compound, system, method, "min. d(O–W), adsorbate O to surface W [Å]"
OH adsorbed on the bare (110) facet of W, molecularly adsorbed at 0.88 per nm², RPBE, 2.15